Q: What does r2SCAN give for CaFeGa4 in Pmma?
A: The largest sphere-integrated spin magnetisation is 1.80 Bohr magnetons.

Task: estimate the r2SCAN result for Sc3Au2Sn in Cmmm.
Answer: ωp 3.81 eV, r.m.s. Fermi speed 4.31 ×10⁵ m/s, λ × ρ0 15.7 ×10⁻¹⁶ Ω m², smallest principal plasma frequency 3.66 eV, ωp,max 3.97 eV and resistivity × MFP along the best axis 15.1 ×10⁻¹⁶ Ω m²